rev-vdW-DF2 run on CH2CCHCH on Ru(10-15) finished: net Bader charge on the adsorbate = -0.81 e, work function change on adsorption (one adsorbate per 1.35 nm²) = -0.26 eV, highest harmonic wavenumber of the adsorbate = 2993 cm-1
rev-vdW-DF2 run on MoO(EtCp) adsorbed on Mo(110) finished: net Bader charge on the adsorbate = -1.49 e, work function change on adsorption (one adsorbate per 1.12 nm²) = -1.03 eV, highest harmonic wavenumber of the adsorbate = 3050 cm-1
r2SCAN+rVV10 run on AlMe2Cl adsorbed on α-quartz SiO2(0001) with 9.7 geminal silanols per nm², coverage 0.70 per nm², intact finished: net Bader charge on the adsorbate = 0.06 e, vacuum level shift on adsorption = 0.38 eV